- lanthanum scandium oxide (Imma, orthorhombic): GGA-PBEsol shear modulus (VRH average) 79.26 GPa, Hill Young's modulus EH 204.5 GPa, Poisson's ratio νH in the Hill approximation 0.290, longitudinal sound velocity vl (polycrystalline) 6.751 km s⁻¹, polycrystalline transverse sound velocity 3.672 km s⁻¹
- KLiCdS2 (C2/m, monoclinic): GGA-PBEsol calculated minimum direct band gap 1.968 eV
- Ti3Ru (P4/mmm, tetragonal): GGA-PBEsol ΔEf -0.36 eV atom⁻¹
- Sc3Au2Zn4 (C2/m, monoclinic): r2SCAN+SOC atomic volume 17.5 Å^3/atom
- C6H14O5 (C2, monoclinic), pressurized to 1.5 GPa: r2SCAN+D3(BJ) calculated minimum direct band gap 6.756 eV
- NbAg7 (Fm-3m, cubic): GGA-PBEsol (remark: doubtful: the cells may be in different spin or electronic states, so their differences needn't come from the stated change) shear modulus (VRH average) 36.68 GPa, Hill Young's modulus EH 100.3 GPa, c11 152.9 GPa, c12 113.8 GPa, c44 55.78 GPa
- Co6BGe2 (P-62m): GGA-PBEsol magnetic moment per atom 0.60 Bohr magnetons per atom
- strontium aluminum niobate (Fm-3m, cubic), (111) in-plane biaxial strain of +2.25%: AM05 calculated minimum direct band gap 2.817 eV